First-principles data

Crystal & System & Functional & Remark & Result \\
\hline
amorphous In-Ga-Zn oxide (In:Ga:Zn = 3:2:1) & O atom (bonded to 2 In and 1 Ga; 2.88 Å from the defect) at interstitial H (charge -1; as H on metal; nearest metals Zn at 1.8 Å, In at 1.9 Å, Ga at 2.6 Å, Ga at 3.0 Å and In at 3.0 Å) & LAK on r2SCAN geometries & such values missed their lab check; a learned potential made the glass; usually not the lowest form at this charge & ¹⁷O quadrupolar coupling constant C_Q 4.52 MHz \\
amorphous Ga-Zn-O with Ga:Zn = 1:2 & O atom (bonded to 1 Ga and 2 Zn at 1.88 to 1.89 Å), defect-free, quenched sample 6 & r2SCAN with semicore states & such values missed their lab check; a learned potential made the glass; the sign means little, as η is near 1 & ¹⁷O quadrupolar coupling constant C_Q 3.67 MHz \\
amorphous In-Ga-Zn-O (In:Ga:Zn = 5:1:3) & O atom (bonded to 4 In at 2.11 to 2.14 Å), defect-free, quenched sample 6 & r2SCAN with semicore states & such values missed their lab check; a learned potential made the glass & ¹⁷O quadrupolar coupling constant C_Q 1.76 MHz \\
amorphous In-Ga-O with In:Ga = 1:1 & O atom (bonded to 2 In and 1 Ga; 3.99 Å from the defect) at interstitial H (charge +1; as a hydroxyl; nearest metals In at 2.5 Å, Ga at 2.5 Å, Ga at 2.7 Å, Ga at 3.1 Å and Ga at 3.1 Å) & HSE06 on r2SCAN geometries & such values missed their lab check; a learned potential made the glass; includes a lasting rearrangement of the glass & ¹⁷O quadrupolar coupling constant C_Q 6.00 MHz \\
amorphous In-Ga oxide (In:Ga = 1:2) & O atom (bonded to 3 Ga; 3.45 Å from the defect) at an O vacancy (charge 0; the missing O was bonded to 3 In and 1 Ga; nearest metals Ga at 1.8 Å, In at 2.0 Å, In at 2.0 Å, In at 2.8 Å and In at 3.6 Å) & r²SCAN & such values missed their lab check; a learned potential made the glass & ¹⁷O quadrupolar coupling constant C_Q 4.71 MHz; EFG tensor asymmetry 0.52 \\
amorphous In-Ga-Zn oxide (In:Ga:Zn = 4:1:1) & O atom (bonded to 3 In and 1 Ga; 3.18 Å from the defect) at an O vacancy with one H 3.2 Å away (charge -1; as H on metal; the missing O was bonded to 2 In, 1 Ga and 1 Zn; the metals nearest to the vacant site are Ga at 1.5 Å, In at 1.9 Å, In at 2.1 Å, Ga at 3.7 Å and In at 3.8 Å) & r²SCAN & such values missed their lab check; a learned potential made the glass; it may ionize in a larger cell; metals trap two of the electrons, and in HSE06 such forms are almost never as stable as charge +1; includes a lasting rearrangement of the glass & ¹⁷O quadrupolar coupling constant C_Q 2.46 MHz; EFG tensor asymmetry 0.86 \\
amorphous In-Ga-O with In:Ga = 3:1 & O atom (bonded to 4 In; 3.36 Å from the defect) at an O vacancy (charge 0; the missing O was bonded to 3 In and 1 Ga; nearest metals Ga at 1.6 Å, In at 2.0 Å, In at 2.3 Å, In at 2.7 Å and Ga at 3.4 Å) & HSE06 on r2SCAN geometries & such values missed their lab check; a learned potential made the glass; it may ionize in a larger cell & ¹⁷O quadrupolar coupling constant C_Q -2.48 MHz \\
amorphous In-Zn-O with In:Zn = 2:1 & O atom (bonded to 2 In and 2 Zn at 2.00 to 2.23 Å), defect-free, quenched sample 7 & r2SCAN with semicore states & such values missed their lab check; a learned potential made the glass & ¹⁷O quadrupolar coupling constant C_Q -2.61 MHz \\
amorphous In-Ga-Zn-O (In:Ga:Zn = 1:4:1) & O atom (bonded to 3 Ga at 1.90 to 1.92 Å), defect-free, quenched sample 6 & r2SCAN with semicore states & such values missed their lab check; a learned potential made the glass & ¹⁷O quadrupolar coupling constant C_Q 6.01 MHz \\
amorphous In-Ga-Zn-O (In:Ga:Zn = 10:1:1) & O atom (bonded to 3 In; 3.10 Å from the defect) at interstitial H (charge +1; as a hydroxyl; nearest metals In at 2.8 Å, Zn at 2.8 Å, In at 2.9 Å, Ga at 3.4 Å and In at 3.7 Å) & LAK on r2SCAN geometries & such values missed their lab check; a learned potential made the glass; includes a lasting rearrangement of the glass; the sign means little, as η is near 1 & ¹⁷O quadrupolar coupling constant C_Q 4.30 MHz \\
amorphous Ga-Zn-O with Ga:Zn = 1:5 & O atom (bonded to 3 Zn at 1.88 to 1.90 Å), defect-free, quenched sample 5 & LAK on r2SCAN geometries & such values missed their lab check; a learned potential made the glass & ¹⁷O quadrupolar coupling constant C_Q 3.47 MHz \\
amorphous Ga-Zn-O with Ga:Zn = 5:1 & O atom (bonded to 3 Ga at 1.81 to 1.99 Å), defect-free, quenched sample 8 & LAK on r2SCAN geometries & such values missed their lab check; a learned potential made the glass & ¹⁷O quadrupolar coupling constant C_Q 4.05 MHz \\
amorphous Ga-Zn oxide (Ga:Zn = 2:1) & O atom (bonded to 2 Ga and 2 Zn at 1.83 to 2.25 Å), defect-free, quenched sample 7 & r2SCAN with semicore states & such values missed their lab check; a learned potential made the glass & ¹⁷O quadrupolar coupling constant C_Q 3.60 MHz \\
amorphous In-Zn-O with In:Zn = 1:3 & O atom (bonded to 1 In and 2 Zn; 2.99 Å from the defect) at an O vacancy with one H 3.0 Å away (charge -1; as H on metal; the missing O was bonded to 1 In and 3 Zn; the metals nearest to the vacant site are Zn at 1.4 Å, Zn at 1.5 Å, In at 2.1 Å, Zn at 2.5 Å and Zn at 3.2 Å) & r²SCAN & such values missed their lab check; a learned potential made the glass; it may ionize in a larger cell; metals trap two of the electrons, and in HSE06 such forms are almost never as stable as charge +1 & ¹⁷O quadrupolar coupling constant C_Q 3.33 MHz; EFG tensor asymmetry 0.62 \\
amorphous In-Ga oxide (In:Ga = 2:1) & O atom (bonded to 1 In and 2 Ga; to 2 In and 2 Ga without the defect; 2.63 Å from the defect) at interstitial H (charge -1; as a hydroxyl; nearest metals In at 2.6 Å, In at 2.8 Å, In at 2.8 Å, In at 2.8 Å and Ga at 2.8 Å) & LAK on r2SCAN geometries & such values missed their lab check; a learned potential made the glass; metals trap two of the electrons, and in HSE06 such forms are almost never as stable as charge +1; includes a lasting rearrangement of the glass & ¹⁷O quadrupolar coupling constant C_Q 4.88 MHz \\
amorphous In-Ga-Zn-O (In:Ga:Zn = 1:3:6) & O atom (bonded to 1 Ga and 3 Zn; 3.91 Å from the defect) at interstitial H (charge +1; as a hydroxyl; nearest metals Ga at 2.4 Å, Ga at 2.5 Å, Zn at 2.8 Å, In at 3.4 Å and Zn at 3.5 Å) & LAK on r2SCAN geometries & such values missed their lab check; a learned potential made the glass & ¹⁷O quadrupolar coupling constant C_Q 2.82 MHz \\
amorphous In-Ga-Zn-O (In:Ga:Zn = 1:2:1) & O atom (bonded to 2 Ga and 1 Zn; 2.53 Å from the defect) at an O vacancy holding one H (charge -1; as H on metal; the missing O was bonded to 2 Ga and 1 Zn; nearest metals Ga at 1.4 Å, Ga at 2.1 Å, Zn at 2.6 Å, Ga at 2.9 Å and Ga at 3.1 Å) & HSE06 on r2SCAN geometries & such values missed their lab check; a learned potential made the glass; it may ionize in a larger cell; metals trap two of the electrons, and in HSE06 such forms are almost never as stable as charge +1 & ¹⁷O quadrupolar coupling constant C_Q 5.24 MHz \\
amorphous In-Ga-Zn-O (In:Ga:Zn = 2:3:1) & O atom (bonded to 1 In and 2 Ga; 3.09 Å from the defect) at interstitial H (charge +1; as a hydroxyl; nearest metals Ga at 2.5 Å, In at 2.6 Å, Ga at 2.7 Å, In at 2.9 Å and Ga at 2.9 Å) & r²SCAN & such values missed their lab check; a learned potential made the glass & ¹⁷O quadrupolar coupling constant C_Q 5.61 MHz; EFG tensor asymmetry 0.44 \\
amorphous In-Zn-O with In:Zn = 1:2 & O atom (bonded to 1 In and 3 Zn; 2.66 Å from the defect) at an O vacancy holding one H (charge +1; as H on metal; the missing O was bonded to 1 In and 3 Zn; nearest metals Zn at 1.7 Å, In at 1.9 Å, Zn at 2.2 Å, Zn at 2.7 Å and In at 3.3 Å) & r²SCAN & such values missed their lab check; a learned potential made the glass & ¹⁷O quadrupolar coupling constant C_Q -3.24 MHz; EFG tensor asymmetry 0.66 \\
amorphous In-Ga-Zn oxide (In:Ga:Zn = 3:1:1) & O atom (bonded to 1 In and 2 Ga; 3.93 Å from the defect) at an O vacancy (charge +2; the missing O was bonded to 2 In and 1 Ga; nearest metals Ga at 2.1 Å, In at 2.2 Å, In at 2.3 Å, In at 3.1 Å and Zn at 3.4 Å) & HSE06 on r2SCAN geometries & such values missed their lab check; a learned potential made the glass & ¹⁷O quadrupolar coupling constant C_Q 4.89 MHz \\
amorphous In-Ga-O with In:Ga = 1:5 & O atom (bonded to 4 Ga; to 3 Ga without the defect; 3.55 Å from the defect) at interstitial H (charge -1; as a hydroxyl; nearest metals Ga at 2.4 Å, Ga at 2.6 Å, Ga at 2.7 Å, Ga at 2.7 Å and Ga at 2.8 Å) & LAK on r2SCAN geometries & such values missed their lab check; a learned potential made the glass; metals trap two of the electrons, and in HSE06 such forms are almost never as stable as charge +1 & ¹⁷O quadrupolar coupling constant C_Q -2.57 MHz \\
amorphous In-Ga-Zn-O (In:Ga:Zn = 2:1:3) & O atom (bonded to 1 In and 3 Zn at 1.92 to 2.37 Å), defect-free, quenched sample 7 & LAK on r2SCAN geometries & such values missed their lab check; a learned potential made the glass & ¹⁷O quadrupolar coupling constant C_Q 3.51 MHz \\
amorphous InGaZnO$_{4}$ generated with a cooling rate of 3 K/ps & O atom (bonded to 2 In and 1 Zn; 3.79 Å from the defect) at an O vacancy with one H 3.4 Å away (charge -1; as H on metal; the missing O was bonded to 2 Ga and 2 Zn; the metals nearest to the vacant site are Zn at 1.3 Å, Zn at 1.6 Å, Ga at 2.3 Å, In at 2.8 Å and Ga at 3.2 Å) & HSE06 on r2SCAN geometries & such values missed their lab check; a learned potential made the glass; it may ionize in a larger cell; metals trap two of the electrons, and in HSE06 such forms are almost never as stable as charge +1 & ¹⁷O quadrupolar coupling constant C_Q 5.04 MHz \\
amorphous In-Ga-Zn-O (In:Ga:Zn = 1:3:2) & O atom (bonded to 1 Ga and 3 Zn; 3.22 Å from the defect) at interstitial H (charge -1; as a hydroxyl; nearest metals Ga at 2.5 Å, Zn at 2.5 Å, Zn at 2.6 Å, Ga at 2.7 Å and In at 2.9 Å) & LAK on r2SCAN geometries & such values missed their lab check; a learned potential made the glass; metals trap two of the electrons, and in HSE06 such forms are almost never as stable as charge +1; includes a lasting rearrangement of the glass & ¹⁷O quadrupolar coupling constant C_Q -2.51 MHz \\
amorphous In-Zn oxide (In:Zn = 5:1) & O atom (bonded to 3 In; 3.78 Å from the defect) at an O vacancy (charge +2; the missing O was bonded to 4 In; nearest metals In at 2.4 Å, In at 2.4 Å, In at 2.5 Å, In at 2.6 Å and Zn at 3.7 Å) & LAK on r2SCAN geometries & such values missed their lab check; a learned potential made the glass & ¹⁷O quadrupolar coupling constant C_Q 4.14 MHz \\
amorphous Ga-Zn oxide (Ga:Zn = 1:1) & O atom (bonded to 2 Ga at 1.82 to 1.83 Å), defect-free, quenched sample 8 & LAK on r2SCAN geometries & such values missed their lab check; a learned potential made the glass; the sign means little, as η is near 1 & ¹⁷O quadrupolar coupling constant C_Q -4.57 MHz \\
amorphous In-Ga-Zn oxide (In:Ga:Zn = 1:1:2) & O atom (bonded to 1 In, 1 Ga and 2 Zn; 3.07 Å from the defect) at an O vacancy holding two H (charge +2; as one H on metal and a hydroxyl; the missing O was bonded to 2 In and 2 Zn; nearest metals Zn at 1.9 Å, In at 2.2 Å, In at 2.5 Å, Zn at 2.6 Å and Ga at 3.3 Å) & LAK on r2SCAN geometries & such values missed their lab check; a learned potential made the glass & ¹⁷O quadrupolar coupling constant C_Q -1.88 MHz \\
amorphous In-Ga-Zn-O (In:Ga:Zn = 1:1:4) & O atom (bonded to 3 Zn; 3.92 Å from the defect) at interstitial H (charge -1; as a hydroxyl; nearest metals Zn at 2.4 Å, Ga at 2.6 Å, Zn at 2.6 Å, Ga at 2.7 Å and Zn at 2.8 Å) & r²SCAN & such values missed their lab check; a learned potential made the glass; the structure isn't a minimum in HSE06; it may ionize in a larger cell; metals trap two of the electrons, and in HSE06 such forms are almost never as stable as charge +1; includes a lasting rearrangement of the glass & ¹⁷O quadrupolar coupling constant C_Q 4.60 MHz; EFG tensor asymmetry 0.66 \\
amorphous In-Ga-Zn-O (In:Ga:Zn = 2:1:2) & O atom (bonded to 2 In and 1 Ga; 2.74 Å from the defect) at an O vacancy with one H 3.5 Å away (charge -1; as H on metal; the missing O was bonded to 1 In, 1 Ga and 1 Zn; the metals nearest to the vacant site are Zn at 1.7 Å, In at 1.9 Å, In at 2.4 Å, Zn at 3.3 Å and In at 3.4 Å) & r²SCAN & such values missed their lab check; a learned potential made the glass; it may ionize in a larger cell; metals trap two of the electrons, and in HSE06 such forms are almost never as stable as charge +1 & ¹⁷O quadrupolar coupling constant C_Q 5.11 MHz; EFG tensor asymmetry 0.55 \\
amorphous Ga$_{2}$O$_{3}$ & O atom (bonded to 3 Ga; 3.87 Å from the defect) at interstitial H (charge +1; as a hydroxyl; nearest metals Ga at 2.4 Å, Ga at 2.7 Å, Ga at 3.1 Å, Ga at 3.3 Å and Ga at 3.3 Å) & HSE06 on r2SCAN geometries & such values missed their lab check; a learned potential made the glass & ¹⁷O quadrupolar coupling constant C_Q 4.66 MHz \\
amorphous In-Ga-Zn-O (In:Ga:Zn = 5:1:6) & O atom (bonded to 3 In and 1 Zn; 3.92 Å from the defect) at interstitial H (charge -1; as a hydroxyl; nearest metals In at 2.6 Å, In at 2.6 Å, In at 2.6 Å, Ga at 2.7 Å and Zn at 2.9 Å) & LAK on r2SCAN geometries & such values missed their lab check; a learned potential made the glass; it may ionize in a larger cell; metals trap two of the electrons, and in HSE06 such forms are almost never as stable as charge +1; includes a lasting rearrangement of the glass & ¹⁷O quadrupolar coupling constant C_Q 2.64 MHz \\
amorphous In-Zn-O with In:Zn = 1:5 & O atom (bonded to 4 Zn at 1.95 to 2.00 Å), defect-free, quenched sample 5 & r2SCAN with semicore states & such values missed their lab check; a learned potential made the glass & ¹⁷O quadrupolar coupling constant C_Q 1.16 MHz \\